Calculated properties

Au2 Pt1 Y1 (I4/mmm), (100) facet, 8.1 Å thin film / SOGGA / WF: 4.3 eV
Ru1 Si2 Sr1, (010) slab, ~8 Å thick, indexed on the ordered crystal's axes / HSE / WF: 3.6 eV
ZrNb2N (P4/nmm) / PET-OMat-S (machine-learned potential) / atomic volume: 16 Å3/atom
Ir1 Si2 Y2 (C2/m) / r²SCAN / unit-cell parameter a: 10.61 Å / b lattice parameter: 4.206 Å / lattice parameter c: 10.05 Å
ordered AgInS₀.₅Se₁.₅ (C2) / HSE / atomic volume: 27 Å3/atom
Fe1 Ga1 (R3̄m), Al substitutional on Fe (AlFe) (site 2 of 3), 1 out of 13 / GGA-PBEsol / mean density of states in a window of roughly ±0.4 eV centred on EF: 0.701 states/eV per atom / spin polarization near the Fermi level: -36.06 % / cell spin magnetic moment: 20.83 Bohr magnetons / maximum atom-resolved spin moment: 2.217 Bohr magnetons
B2 Co5 Ni1 (C2) / PET-OMat-S (machine-learned potential) (remark: doubtful: the cell's symmetry or starting geometry may have kept it from a lower structure) / formation energy from the elements: -0.2 eV atom⁻¹
La3Rh2PtSn3 (P31m), neutral Sn-on-Rh antisite, 27-atom cell, from the pure elements / HSE (remark: doubtful: it includes the strain energy of another functional's geometry) / ΔEf: 0.9 eV
Co3 Cu1 (R3̄m) / r²SCAN+rVV10 / calculated bandgap energy: 0.0 eV
Au3 Cu5 Sn8 (P3m1) / HSE / mean density of states in a window of roughly ±0.4 eV centred on EF: 0.289 states/eV per atom
NaGaBr4 (Pnma) / B3LYP / calculated largest energy gap near the Fermi level: 5.129 eV / calculated occupied-unoccupied gap: 5.129 eV
Hg1 Ir2 O6 (P3̄1m), neutral Ir interstitial (Irᵢ), vs. pure elements, 27 atoms/cell / r²SCAN / ΔEf: 0.4 eV
Cr2 Ga1 Se8 V2 (Imm2), (110) facet, 15.1 Å thin film / r²SCAN+rVV10 / electron affinity χ: 5.2 eV
NiGaSn2O6 (R3) / r²SCAN+rVV10 / mean density of states in a window of roughly ±0.4 eV centred on EF: 0.218 states/eV per atom / spin polarization near the Fermi level: -65.99 % / maximum atom-resolved spin moment: 1.516 Bohr magnetons
Cu2 Ni1 Ti5 (I4/mmm) / GGA-PBEsol (remark: doubtful: the cell and its end members may not have kept one structure) / mixing energy relative to Ti₅Ni₃ and Ti₅Cu₃ in the Im3̄m structure: 5.867 meV atom⁻¹
Nb3Ga2C (P4132), (001) surface, 5.3 Å film / r²SCAN / WF: 3.7 eV
Zr2TiNbN4 (P4mm), (110) surface, 6.7 Å film / r²SCAN / WF: 2.4 eV
Ba2 Br1 F2 I1 (P4mm), S substitutional on Br (SBr), 1 out of 4 / PBEsol+D3(BJ) / cell spin magnetic moment: 1 Bohr magnetons / maximum atom-resolved spin moment: 0.863 Bohr magnetons
Ag2 In3 Sn2 (C2/m) / GGA-PBEsol / bulk modulus K: 56 GPa
Al1 Pb2 Zr5 (I4/mcm), (101) facet, 4.9 Å thin film / r²SCAN+rVV10 (remark: doubtful: it includes the strain energy of another functional's geometry) / surface energy per unit area: 1.7 J/m^2
C8 La1 (P6/mmm), (101̄1) facet, 9.5 Å thin film / HSEsol / calculated bandgap energy: 0.0 eV
Hg1 S2 Sn1 (R3̄m), (112̄0) facet, 3.6 Å thin film / GGA-PBEsol / calculated bandgap energy: 1.3 eV
Ba1 Ca3 Sr2 (P4/mmm), Mg substitutional on Sr (MgSr), 1 out of 8 / HSE (remark: doubtful: it includes the strain energy of another functional's geometry) / substitution energy E_sub: 0.1 eV
ordered Hf₀.₅Zr₀.₅Se₀.₅Te₁.₅ (Cm), 2D sheet, 1L / r²SCAN+D3(BJ) / nearest-neighbor distance averaged over all atoms: 2.777 Å / thickness excluding van der Waals radii: 3.579 Å / unit-cell parameter a: 3.938 Å / b lattice parameter: 6.805 Å